DFT results

BiAlO3 (R32) by DFT (PBE) -> mass density 7.527 g/cm3, mean nearest-neighbour (NN) spacing 2.036 Å, a-axis length 5.528 Å, cell parameter along the c axis 14.20 Å, average Bi-site bond length (6 nearest neighbors) 2.423 Å [experimental value: BiAlO3 (perovskite, R3c): density 8.201 g/cm³ (from unit-cell volume)]
Fe2OSe (#119) by DFT-LDA (remark: not the ground state; doubtful) -> mass density 7.265 g/cm3, mean nearest-neighbour (NN) spacing 2.083 Å, a-axis length 3.062 Å, cell parameter along the c axis 10.08 Å, average Fe-site bond length (2 nearest neighbors) 1.927 Å